First-principles data

## wurtzite AlN (P6₃mc, #186), point defect Sr_Al, charge +1, spin 1, about Cs symmetry, nucleus: N with 4 Al at 1.86 to 1.91 Å, 2.77 Å from the atom with the most spin, mean of 2 alike
DD-PBE0 on HSE06 geometries results
a_iso(¹⁴N): 2.15 MHz
¹⁴N dipolar HFCC A_dip (A∥ = A_iso + 2A_dip): 1.66 MHz
¹⁴N quadrupole coupling constant e²qQ/h: -0.08 MHz
local spin population from Voronoi analysis: 0.058 electrons

## β-Si₃N₄, point defect Cd_Si, charge -1, spin 1/2, about Cs symmetry, nucleus: N with 3 Si at 1.72 to 1.74 Å, 2.73 Å from the atom with the most spin, mean of 2 alike
HSE06 results
a_iso(¹⁴N): 1.57 MHz
¹⁴N dipolar HFCC A_dip (A∥ = A_iso + 2A_dip): 1.54 MHz
¹⁴N quadrupole coupling constant e²qQ/h: -2.31 MHz
asymmetry of the EFG tensor: 0.13
local spin population from Voronoi analysis: 0.023 electrons
s-orbital spin population in the atom's PAW sphere: 0.001 electrons

## h-BN, O_N–Mg_B complex, at the measured lattice, charge -1, spin 1/2, about Cs symmetry, nucleus: N with 3 B at 1.43 to 1.48 Å, 1.48 Å from the atom with the most spin, mean of 2 alike
DD-PBE0 on HSE06 geometries results
a_iso(¹⁴N): 10.6 MHz
¹⁴N dipolar HFCC A_dip (A∥ = A_iso + 2A_dip): 1.92 MHz
¹⁴N quadrupole coupling constant e²qQ/h: -0.52 MHz
local spin population from Voronoi analysis: 0.046 electrons

## wurtzite GaN (P63mc), Ca on Ga's site next to S on N's site, charge +1, spin 1/2, about Cs symmetry, nucleus: N with 3 Ga at 1.95 to 2.02 Å and 1 Ca at 2.22 Å, with the most spin
PBEsol on HSE06 geometries results
a_iso(¹⁴N): 14.2 MHz
¹⁴N dipolar HFCC A_dip (A∥ = A_iso + 2A_dip): 19.9 MHz
¹⁴N quadrupole coupling constant e²qQ/h: 0.57 MHz
local spin population from Voronoi analysis: 0.427 electrons